amorphous Al72La28 oxide / r2SCAN+rVV10 (remark: a learned potential made the glass; this method failed its lab check; its conductivities tend to be low) / Allen-Feldman thermal conductivity at 300 K 0.967 W/(m K) / thermal diffusivity at 300 K 0.426 mm²/s
amorphous HfScAlON (24.2 at.% Hf, 10.6 at.% Sc, 3 at.% Al, 48.5 at.% O and 13.7 at.% N) / r2SCAN+rVV10 (remark: a learned potential made the glass; this method failed its lab check; its conductivities tend to be low) / Allen-Feldman thermal conductivity at 300 K 0.820 W/(m K) / thermal diffusivity at 300 K 0.331 mm²/s